r2SCAN+rVV10//rev-vdW-DF2 run on the reaction Ir(hfac)(CO)2* → Ir(CF3C(O)CC(CF3)O)(CO)2* + H* on Ir(211) precovered with 4.4 Al per nm², 1.82 nm² cell, hfac: hexafluoroacetylacetonate (remark: the same calculation in rev-vdW-DF2 missed its lab check on clean surfaces' barriers; the barrier may be too high, as the path starts above the reactants' lowest state; the clean surface's value is doubtful) finished: energy of the transition state less that on the clean surface, both relative to the gas = -1.54 eV
rev-vdW-DF2 run on reaction Rh(C2H4)2(acac)* → Rh(C2H4)2* + acac* on Rh(111) precovered with 11.4 Al per nm², 1.57 nm² cell, acac: acetylacetonate (remark: this method missed its lab check on clean surfaces' barriers; the layer has a lower arrangement that the search missed; the surface itself rearranges; the search may have missed a lower arrangement of the layer; the clean surface's value is doubtful; it binds differently on the clean surface) finished: energy of the transition state less that on the clean surface, both relative to the gas = -2.16 eV